Compound  Space group  Case  Method  Remark  Lowest plasmon energy ħω_p (highest-conductivity or averaged polarization) [eV]
orthorhombic ZrMoMn  #74  -  r²SCAN, for the best-conducting or the mean polarisation  above a zero of ε1 at 0.74 eV that is too damped to count  10.19
orthorhombic Sc$_7$Ga$_2$Te$_2$  #44  wavelength: 633, thickness: 10  PBEsol, for the best-conducting or the mean polarisation  above a zero of ε1 at 0.59 eV that is too damped to count  14.62
tetragonal Sr$_2$SnBi$_2$  #127  -  r²SCAN+rVV10, for the best-conducting or the mean polarisation  above a zero of ε1 at 0.83 eV that is too damped to count  11.07
Ti5Te4  I4/m  -  r²SCAN+rVV10, for the best-conducting or the mean polarisation  above a zero of ε1 at 0.22 eV that is too damped to count  18.05
Zr2Te3  P-31c  -  r²SCAN, for the best-conducting or the mean polarisation  above a zero of ε1 at 0.74 eV that is too damped to count  17.10
monoclinic Bi$_3$AsTe$_2$  #15  -  r²SCAN+rVV10, for the best-conducting or the mean polarisation  above a zero of ε1 at 6.57 eV that is too damped to count  15.28
rhombohedral ZrNb$_3$C$_4$  #166  -  r²SCAN, for the best-conducting or the mean polarisation  above a zero of ε1 at 2.03 eV that is too damped to count  17.90
tetragonal LaPt$_2$B$_2$C  #139  -  r²SCAN, for the best-conducting or the mean polarisation  above a zero of ε1 at 1.23 eV that is too damped to count  10.28
orthorhombic Sc$_3$NiSn$_2$  #62  -  r²SCAN+rVV10, for the best-conducting or the mean polarisation  above a zero of ε1 at 0.22 eV that is too damped to count  14.40
tetragonal Mn$_2$Ni$_5$Ge  #123  -  r²SCAN, for the best-conducting or the mean polarisation  -  14.91
orthorhombic TmTaB$_4$  #55  -  r²SCAN, for the best-conducting or the mean polarisation  above a zero of ε1 at 0.98 eV that is too damped to count  19.87
tetragonal ScTiSn  #129  -  r²SCAN+rVV10, for the best-conducting or the mean polarisation  above a zero of ε1 at 0.60 eV that is too damped to count  15.00